DFT results

| Crystal | Space group | Case | Method | Remark | Result |
|---|---|---|---|---|---|
| Cd3S2Te | Cm, monoclinic | Sb dopant on a Te site (Sb_Te), site fraction 1/6 | PBEsol | doubtful | substitution energy E_sub 1.9 eV |
| HfZr3TiN5 | Imm2 | - | r2SCAN+rVV10 | doubtful: it includes the strain energy of another functional's geometry | ΔEf -2.0 eV atom⁻¹ |
| 2H-aluminum phosphide | - | neutral P on the Al site (P_Al), phosphorus-rich, 36 atoms/cell | SevenNet-l3i5 (machine-learned potential) | - | energy of formation 0.5 eV |
| gallium bismuthide (GaBi) | - | (110) film, ca. 9 Å thick | r²SCAN | - | calculated direct gap Eg,dir 0.417 eV |
| BiSb3Te6 | Cm, monoclinic | sheet, 1 monolayer | PBE+D3(BJ) | - | mean NN distance 3.020 Å; thickness excluding van der Waals radii 7.476 Å; lattice parameter along the a axis 4.261 Å; lattice parameter b 7.396 Å |
| Al5Cu | Cmmm, orthorhombic | (100) face, 7.9 Å thick | PBEsol | - | γ_surf 1.1 J m⁻² |
| MoSi6W2 | Fmmm, orthorhombic | - | LAK | - | DOS within ~0.4 eV of EF 0.086 states/eV per atom |
| Li2Mg | Cmcm, orthorhombic | (100) face, 7.3 Å thick | r²SCAN | - | γ_surf 0.6 J m⁻² |
| CGeSi6Sn4 | C2, monoclinic | - | PBEsol | - | DOS within ~0.4 eV of EF 0.112 states/eV per atom; energy of mixing ΔE_mix (reference states: Si3GeSn2 and Si3CSn2, both in space group Imm2) -27.27 meV atom⁻¹ |
| Bi2Ga3P | Imm2, orthorhombic | (100) face, 8.5 Å thick | PBEsol | - | mean NN distance 2.474 Å; film thickness measured between the outermost atomic centers 7.126 Å; closest atom–atom distance 2.325 Å |
| ordered HfS0.25Se1.75 | P1, triclinic | Bi dopant on a Se site (Bi_Se) (site 5 of 7), site fraction 1/14 | PBE+D3(BJ) | - | lattice parameter along the a axis 3.689 Å; lattice parameter b 6.389 Å; cell length c 12.87 Å; average nearest-neighbor distance at the 3-coordinate dopant site 3.045 Å; per-atom volume change ΔV/V0 1.087 % |
| As2Hf3S3 | P-62m, hexagonal | - | PBEsol | - | lattice parameter along the a axis 7.103 Å; cell length c 3.623 Å; density 8.197 g/cm3; mean NN distance 2.559 Å; closest atom–atom distance 2.467 Å |